According to BEEF-vdW, Sr2Cu3O5 (Cmmm) has a volume of 13.9 Å3/atom.